Calculated properties

compound & symmetry & theory & remark & result \\
\hline
ordered Sc0.5Al0.5N & P4/mmm & PET-OMAD-S (machine-learned potential) & - & Voigt–Reuss–Hill shear modulus 173.6 GPa; Hill-averaged Young's modulus 406.8 GPa; ScN–AlN mixing energy (Fm-3m endmembers as reference) 186.7 meV/atom; Poisson's ratio (Voigt–Reuss–Hill average) 0.172; polycrystalline longitudinal elastic wave velocity v_l 10.23 km/s; shear sound speed (polycrystalline) 6.440 km/s \\
CoCu2 & Fm-3m & MACE-MPA-0 (machine-learned potential) & - & Voigt–Reuss–Hill shear modulus 4.11 GPa; Hill-averaged Young's modulus 12.14 GPa; elastic modulus C11 94.52 GPa; elastic modulus C12 84.78 GPa; elastic modulus C44 3.67 GPa; Poisson's ratio (Voigt–Reuss–Hill average) 0.477 \\
In4Ga6ScAlN12 & Cm & MACE-MPA-0 (machine-learned potential) & - & Voigt–Reuss–Hill shear modulus 61.28 GPa; Hill-averaged Young's modulus 158.3 GPa; frequency of the highest optical mode at Γ in the computed cell 684.3 1/cm; In2Ga3AlN6–In2Ga3ScN6 mixing energy (Pm endmembers as reference) 2.375 meV/atom; Poisson's ratio (Voigt–Reuss–Hill average) 0.291; polycrystalline longitudinal elastic wave velocity v_l 5.959 km/s \\
TiPtSi2 & Pmn21 & PET-OMAD-S (machine-learned potential) & - & Voigt–Reuss–Hill shear modulus 62.84 GPa; Hill-averaged Young's modulus 167.6 GPa \\
GaB3Sb2P2 & Cmm2 & DFT-LDA & doubtful: the k-mesh, or the interpolation on it, may be too coarse & Voigt–Reuss–Hill shear modulus 83.21 GPa; Hill-averaged Young's modulus 200.0 GPa; Poisson's ratio (Voigt–Reuss–Hill average) 0.202; hardness (Vickers, empirical estimate) 12.56 GPa; polycrystalline longitudinal elastic wave velocity v_l 6.547 km/s; shear sound speed (polycrystalline) 4.001 km/s \\
YInSi2O7 & C2 & SevenNet-l3i5 (machine-learned potential) & - & Voigt–Reuss–Hill shear modulus 57.38 GPa; Hill-averaged Young's modulus 151.2 GPa; frequency of the highest optical mode at Γ in the computed cell 1045 1/cm; In2Si2O7–Y2Si2O7 mixing energy (C2/m endmembers as reference) 6.314 meV/atom \\
MnHgTe2 & R3m & PET-OMat-S (machine-learned potential) & not the ground state & Voigt–Reuss–Hill shear modulus 12.45 GPa; Hill-averaged Young's modulus 33.39 GPa; elastic modulus C11 56.05 GPa; elastic modulus C12 27.41 GPa; elastic modulus C13 22.90 GPa; elastic modulus C33 56.14 GPa \\
ordered W0.5Mo0.5STe & Cm & PET-OMAD-S+D3(BJ) (machine-learned potential) & - & Voigt–Reuss–Hill shear modulus 51.37 GPa; Hill-averaged Young's modulus 129.2 GPa; Poisson's ratio (Voigt–Reuss–Hill average) 0.258 \\
Cs2Ni2PdSe4 & C2/m & SevenNet-0 (machine-learned potential) & - & Voigt–Reuss–Hill shear modulus 5.83 GPa; Hill-averaged Young's modulus 15.66 GPa; frequency of the highest optical mode at Γ in the computed cell 253.7 1/cm; Cs2Ni3Se4–Cs2Pd3Se4 mixing energy (Fmmm endmembers as reference) 2.734 meV/atom; Poisson's ratio (Voigt–Reuss–Hill average) 0.344; polycrystalline longitudinal elastic wave velocity v_l 2.168 km/s \\
ordered YAl2.5In0.5N4 & R-3m & PET-OMAD-S+D3(BJ) (machine-learned potential) & - & Voigt–Reuss–Hill shear modulus 145.3 GPa; Hill-averaged Young's modulus 355.2 GPa; elastic modulus C11 436.0 GPa; elastic modulus C12 162.9 GPa; elastic modulus C13 50.78 GPa; elastic modulus C33 518.3 GPa \\
K2PdAs2 & Cmcm & DFT (PBEsol) & - & Voigt–Reuss–Hill shear modulus 12.33 GPa; Hill-averaged Young's modulus 31.36 GPa; Poisson's ratio (Voigt–Reuss–Hill average) 0.272; polycrystalline longitudinal elastic wave velocity v_l 3.121 km/s; shear sound speed (polycrystalline) 1.748 km/s; Debye temperature from elastic wave velocities 191.8 K \\
SnSi5Ge6 & P3m1 & PET-OMat-S (machine-learned potential) & - & Voigt–Reuss–Hill shear modulus 45.25 GPa; Hill-averaged Young's modulus 110.4 GPa; elastic modulus C11 131.5 GPa; elastic modulus C12 34.84 GPa; elastic modulus C13 28.60 GPa; elastic modulus C33 144.7 GPa \\
OsRuAl4 & C2/m & PET-MAD-S 1.6+D3(BJ) (machine-learned potential) & - & Voigt–Reuss–Hill shear modulus 128.9 GPa; Hill-averaged Young's modulus 308.8 GPa; Poisson's ratio (Voigt–Reuss–Hill average) 0.197; polycrystalline longitudinal elastic wave velocity v_l 6.489 km/s; shear sound speed (polycrystalline) 3.985 km/s; Debye temperature from elastic wave velocities 548.5 K \\
Fe2CoNi & P4/mmm & EAM (force field) & - & Voigt–Reuss–Hill shear modulus 46.36 GPa; Hill-averaged Young's modulus 125.3 GPa; elastic modulus C11 252.4 GPa; elastic modulus C12 39.53 GPa; elastic modulus C13 128.4 GPa; elastic modulus C33 167.5 GPa \\
SrHfNi2Bi2 & R3m & SevenNet-l3i5 (machine-learned potential) & - & Voigt–Reuss–Hill shear modulus 19.80 GPa; Hill-averaged Young's modulus 51.09 GPa; elastic modulus C11 98.77 GPa; elastic modulus C12 45.93 GPa; elastic modulus C13 36.07 GPa; elastic modulus C33 30.50 GPa \\
Ta2VC3 & I4/mmm & MACE-MPA-0 (machine-learned potential) & - & Voigt–Reuss–Hill shear modulus 202.3 GPa; Hill-averaged Young's modulus 505.0 GPa; elastic modulus C11 620.9 GPa; elastic modulus C12 260.2 GPa; elastic modulus C13 150.5 GPa; elastic modulus C33 645.1 GPa \\